Simulation summary

At the optB88-vdW//rev-vdW-DF2 level, Ni(tmeda)Cl2 adsorbed on Al/Ni-terminated NiAl(110) precovered with 21.9 Ni per nm² (1.64 nm² cell, tmeda: tetramethylethylenediamine) (remark: the same calculation in rev-vdW-DF2 missed its lab check on clean surfaces; the program warned about an electronic state; an adsorbed state may be short-lived) shows an adsorption energy (negative values indicate binding) of -2.76 eV and an adsorption energy difference from the bare surface (positive if weaker) of -1.00 eV. At the r²SCAN level, an aluminum-site vacancy paired with a carbon atom occupying a nitrogen lattice site in AlN (μ_tot(q = +1) = 1 μB, μ_tot(q = 0) = 0 μB, q = +1 in a metastable atomic configuration) (remark: it has rearranged away from the named sites; one charge is never the lowest (negative U); the same atoms are lower as another defect; such energies were too low in their lab check) shows a photon energy of vertical emission on electron capture at charge +1, if radiative of 2.45 eV, a vertical optical ionization energy, electron to the conduction band, initial charge state 0 of 4.11 eV, a vertical emission energy for radiative hole capture at charge state 0 of 0.80 eV and a vertical absorption energy for exciting a valence band electron to the defect at charge +1 of 2.46 eV. According to r2SCAN+rVV10 on r2SCAN geometries, cleavage fracture on (211) planes in CaO in Fm-3m (interlayer spacing 0.98 Å at the cut, mixed Ca/O termination on both faces) (remark: not checked against measurements) has a work of cleavage into two relaxed (1×1) surfaces of 4.39 J m-2, a rigid W_sep (both faces together, unrelaxed) of 6.62 J m-2 and a maximum traction under rigid separation (estimated at the r2SCAN peak-traction opening) of 31.5 GPa. At the r2SCAN+rVV10//rev-vdW-DF2 level, the reaction MoCp(CO)2(NO)(g) + 29/10 CH3OH(g) → Mo(s) + 4/5 CpH(g) + 59/10 HCHO(g) + 1/2 N2(g) (remark: this method missed its lab check, putting depositions too far uphill) shows a reaction energy from total electronic energies of 4.66 eV, a reaction free energy at 200 °C with each gas at 1 bar of 1.82 eV, a reaction free energy at 300 °C with each gas at 1 bar of 1.34 eV and a reaction free energy at 400 °C with each gas at 1 bar of 0.86 eV. At the r2SCAN ΔSCF level, a sulfur atom occupying an arsenic lattice site paired with an arsenic-on-gallium antisite defect in GaAs (charge +1, atom: S with 3 Ga at 2.35 to 2.36 Å, part of the defect) (remark: such values missed their lab check, which had only other elements; one k-point can split like atoms by about 0.3 eV) shows a S 2p core-level binding energy shift relative to substitutional S on the As site in charge state +1 of -0.86 eV, an initial-state contribution to the S 2p core-level shift relative to substitutional S on the As site in charge state +1 of -0.98 eV and a final-state relaxation contribution to the S 2p BE shift (reference: S on the As sublattice at charge +1) of 0.12 eV. At the r²SCAN level, a Zn atom (bonded to 4 O; 2.87 Å from the defect) at interstitial H (charge -1; as a hydroxyl; nearest metals Zn at 2.3 Å, Zn at 2.5 Å, Zn at 2.6 Å, Zn at 2.6 Å and Ga at 2.8 Å) in amorphous gallium-zinc oxide (1:1 Ga:Zn) (remark: not checked against measurements; a learned potential made the glass; metals trap two of the electrons; without the cell's charged background, about 0.2 eV higher per unit of positive charge; with the core hole its sign may differ) shows an initial-state ΔBE(Zn 1s) vs. the Zn mean in the defect-free film of -0.11 eV and a Zn 1s binding energy shift in the initial-state approximation, relative to the same atom without the defect of -0.01 eV. At the LAK on r2SCAN geometries level, an H atom (neighbours In at 1.79 Å (which has 4 O), In at 2.24 Å (4 O); nearest O at 2.54 and 2.77 Å) at an O vacancy holding one H (charge +1; as H on metal; the missing O was bonded to 4 In; nearest metals In at 2.0 Å, In at 2.4 Å, In at 2.4 Å, In at 2.9 Å and In at 3.4 Å) in amorphous indium-zinc oxide (5:1 In:Zn) (remark: such values missed their lab check, which had only other elements; a learned potential made the glass) shows a NQCC C_Q for ²H of 0.065 MHz and an electric-field-gradient (EFG) asymmetry η of 0.03. At the ωB97M-V/SMD//B3LYP-D4 level, hydrolytic Si–O bond scission by water alone in aqueous Si(OH)3-OTi(OH)3 (a molecular model of titanium silicate) (neat H₂O, associative path, 3 added explicit H₂O) (remark: this method missed its lab check; the metal has fewer neighbors than in many solids, so may react far more easily than its film; the metal may hold too few waters; forms with a further bridge, which can be much lower, were left out) shows a base-10 logarithm of the per-bond Eyring rate (s⁻¹) in neat water at 25 °C of 1.9. At the PBEsol (partly with r2SCAN force constants) + T-matrix and Boltzmann transport level, interstitial nitrogen in cubic In2O3 (net charge +3 per defect, number density 1 x 10^20/cm^3, scattering by free charge carriers excluded) (remark: the same calculation in r2SCAN missed its lab check on dopants that give free carriers; the defect's scattering is probably a little low; rough, as an atom is too loosely held to be harmonic) shows an average inverse relaxation time for phonon-defect scattering at 0.5 THz of 0.21 ns⁻¹, an average inverse relaxation time for phonon-defect scattering at 1 THz of 3.5 ns⁻¹, an average inverse relaxation time for phonon-defect scattering at 1.5 THz of 22 ns⁻¹, an average inverse relaxation time for phonon-defect scattering at 2 THz of 100 ns⁻¹, an average inverse relaxation time for phonon-defect scattering at 3 THz of 110 ns⁻¹ and an average inverse relaxation time for phonon-defect scattering at 4 THz of 100 ns⁻¹. According to LC-ωPBE-D3(BJ)/SMD//B3LYP-D4, the scission of the B–O bond in the borosilicate glass model cluster B(OH)F-OSi(OH)3 by aqueous H2F3⁻ (microsolvated by 3 extra waters, 1 mol/L etchant, associative route) (remark: this method missed its lab check; no saddle was found, so a constrained structure stands in for it) has a ΔG(separated reactants → TS2) for B–O bond cleavage with 2 transfers of H at 25 °C of 24.3 kJ mol⁻¹. At the PBEsol on HSE06 geometries level, a magnesium atom occupying a gallium lattice site paired with a fluorine atom occupying a nitrogen lattice site in GaN (charge 0, spin 1/2, about C1 symmetry, nucleus: Ga with 3 N at 1.95 to 1.96 Å, with the most spin) (remark: this charge is never the stable one) shows an e²qQ/h for ⁶⁹Ga of 32.0 MHz and a Voronoi atomic spin population ρ of 0.334 electrons. At the r2SCAN+rVV10 on rev-vdW-DF2 geometries level, an ordered monolayer of the carboxylic acid C9H18O2 (R-COOH → RCOO* + ½ H2, R = octyl) on bare WC(0001), ending in W (remark: not checked against measurements; a small difference, which magnifies errors; at one density or more, a carboxylate has bent over, and binds through its carbon too) shows an incremental reaction energy per added molecule (3.90 → 4.55 nm⁻², negative if exothermic) of -3.1 eV and an incremental reaction energy per added molecule (4.55 → 5.47 nm⁻², negative if exothermic) of -2.9 eV. At the LDA level, AlN, layered hexagonal, buckling suppressed by constraint, cation-site dopants Mg (8.33%) and Ge (8.33%) (zero pressure, one Al40Mg4Ge4N48 SQS) (remark: the same calculation in HSE06 missed its lab check) shows a theoretical energy gap (counting any defect levels) of 2.42 eV. At the binary-encounter-Bethe (BEB) theory on Hartree-Fock orbitals with an ωB97M-V threshold level, gaseous SiF3(OAc) (name: (acetato)trifluorosilane) (remark: this method missed its lab check) shows a peak total electron-impact ionisation cross-section of 10.9 Å². At the RPBE//r2SCAN+rVV10 level, the reaction O-H* + BCl3 + MeNH2 → O-BCl2* + MeNH2·HCl (first ligand exchange) on hydroxylated α-cristobalite SiO2(101) (single silanols, 4.9 OH/nm²) (cell area 1.63 nm²) (remark: r2SCAN+rVV10 missed its lab check on barriers; a barrierless path may exist; a higher saddle may lie on the way; the saddle covers only a later part of the step) shows an Ea from the initial state of the path of 0.14 eV, a ΔE‡ relative to separated reactants of -1.06 eV and an effective barrier with desorption included (largest climb from any state to a later one along the reaction path) of 0.58 eV. According to HSE06 ΔSCF on r2SCAN+rVV10 geometries, an I atom (bonded to In of the surface) of reacted SiH2I2 (split into H2ISi (on As) and I (on In)) on clean (110) surface of In0.5Ga0.5As (at a coverage of 0.69/nm²) (remark: its lab check passed, but had no case like this; the alloy is an ordered stand-in; other products may be lower) has an I 3d5/2 core-level binding energy (CLBE, from the surface's pre-adsorption vacuum level, aligned to one measured peak) of 623.73 eV.